Simulation summary

| formula | space group | case | observed | theory | remark | result |
|---|---|---|---|---|---|---|
| Sb$_{4}$Se$_{3}$Te$_{3}$ | #6 | neutral tellurium vacancy defect (site 1 of 6), 40-atom cell, from the pure elements | - | r2SCAN+D3(BJ)-ATM | doubtful: it includes the strain energy of another functional's geometry | formation energy E$_{f}$ 1.21 eV |
| Al$_{3}$Ga$_{2}$InAs$_{6}$ | #6 | neutral arsenic vacancy defect (site 5 of 6), 24-atom cell, from the pure elements | - | DFT (PBE) | doubtful: it includes the strain energy of another functional's geometry | formation energy E$_{f}$ 2.01 eV |
| rocksalt KCl | #225 | - | a = 6.277 Å (sylvite), density 1.98 g/cm³ (sylvine) | r2SCAN meta-GGA | - | lattice parameter along the a axis 6.289 angstrom; volumetric mass density 1.991 g/cm^3; average nearest-neighbor distance 3.144 angstrom; minimum distance between any two atoms 3.144 angstrom |
| Sn$_{2}$LaCa$_{3}$ | #164 | - | - | DFT (PBE) | - | ΔH$_{f}$ -0.61 eV/atom |
| MgF$_{2}$ | #152 | fluorine-site oxygen, 16.7% O | - | DFT (PBEsol) | - | cell spin magnetic moment 1 μ_B; max. atomic spin moment m$_{s}$ 0.787 μ_B |
| Ti$_{2}$CN (1 1 0) | #123 | 6.4 Å film | - | PET-MAD-S 1.6 (machine-learned potential) | - | surface energy 1.67 J m⁻² |
| GeBiTe$_{2}$ (11-20) | #166 | 6.2 Å film | - | DFT (PBEsol) | - | workfunction 4.52 eV |
| LuLaO$_{3}$ (11-20) | #156 | 7.5 Å film | - | DFT (PBE) | - | EA 1.38 eV |
| Al$_{4}$AgCo | #166 | - | - | DFT (PBE) | - | bulk elastic modulus 94 GPa |
| LaOH | #129 | - | - | DFT (PBE) | - | ΔH$_{f}$ -2.21 eV/atom |
| SiO$_{2}$ | #70 | neutral silicon vacancy defect, 36-atom cell | undoped SiO2 (quartz, P3121): band gap 9.0 eV (approximate) | HSE06@PBE | - | calculated largest energy gap near the Fermi level 3.837 eV; calculated ε(lowest unoccupied) − ε(highest occupied) 1.378 eV; cell spin magnetic moment 4 μ_B; max. atomic spin moment m$_{s}$ 0.583 μ_B |
| GeS2 | P42/nmc | sheet, 2 layers | - | PBE+D3(BJ) | - | cleavage energy 0.32 J m⁻² |
| AuMg$_{3}$ (0001) | #165 | 8.6 Å film | - | DFT (PBE) | - | surface energy 0.78 J m⁻² |
| Ru$_{2}$LaP$_{2}$ (1 0 1) | #139 | 3.8 Å film | - | DFT (PBE) | - | DOS within ~0.2 eV of E$_{F}$ 1.192 states/eV per atom |
| MnP-type NiSi (0 0 1) | - | 8.3 Å film | NiSi (Pnma): work function 4.84 eV | revPBE | - | workfunction 4.31 eV |
| Mo$_{3}$WTe$_{8}$ | #25 | neutral tellurium vacancy defect (site 2 of 4), 24-atom cell | - | PBE0@PBE | - | calculated largest energy gap near the Fermi level 1.451 eV; calculated ε(lowest unoccupied) − ε(highest occupied) 1.451 eV |
| TiCoF$_{6}$ | #225 | neutral fluorine vacancy defect, 32-atom cell, from the pure elements | - | DFT (PBEsol) | not the ground state | formation energy E$_{f}$ 4.13 eV |
| CrOCl | - | neutral chlorine vacancy defect in a sheet, 24-atom cell, from the pure elements | - | DFT-LDA | doubtful: it includes the strain energy of another functional's geometry | formation energy E$_{f}$ 3.15 eV |
| M-type TaLuO$_{4}$ | - | tantalum-site tungsten, 1 in 4 | - | vdW-DF-cx | doubtful: it includes the strain energy of another functional's geometry | ΔE$_{sub}$ 3.67 eV |
| Ag$_{2}$Li$_{2}$Cl$_{3}$Br (11-20) | #160 | 9.5 Å film | - | revPBE+D3(BJ) | doubtful: it includes the strain energy of another functional's geometry | surface energy 0.77 J m⁻² |
| Co | - | (110) film, about 8 Å thick, with Ir for the outermost Co | - | PBE+rVV10L | - | DOS within ~0.2 eV of E$_{F}$ 1.422 states/eV per atom; spin polarisation of the electronic states near the Fermi level -34.62 %; max. atomic spin moment m$_{s}$ 1.731 μ_B |
| Sc$_{2}$O$_{3}$ (0001) | #167 | 7.2 Å film | - | DFT (PBE) | - | E$_{vac}$ − E$_{VBM}$ 8.26 eV |
| TiZrSi$_{2}$ | #31 | neutral titanium vacancy defect, 32-atom cell, from the pure elements | - | r2SCAN meta-GGA | doubtful: it includes the strain energy of another functional's geometry | formation energy E$_{f}$ 3.39 eV |
| SrMg2CO | P3m1 | (11-20) surface, 3.7 Å film | - | DFT (PBEsol) | - | E$_{vac}$ − E$_{VBM}$ 3.01 eV |